We ran PBEsol on KBiSn₂O₆ (potassium bismuth tin oxide) (Fm-3m, No. 225) (remark: doubtful) and found that its hole mass (harmonic mean over directions) is 1.273 m_e.
When ordered AlP₀.₆₂₅As₀.₃₇₅ (Pm, No. 6) (fixed Ga₈P₅As₃ cell) is calculated with PBE, the hole mass (harmonic mean over directions) is 0.357 m_e.
When Zn₆SeTe₅ (Cm, No. 8) is calculated with PBE+D3, the hole mass (harmonic mean over directions) is 0.199 m_e.
When InB₄N₃As₂ (Cm, No. 8) is calculated with r²SCAN+D3(BJ), the hole mass (harmonic mean over directions) is 0.530 m_e.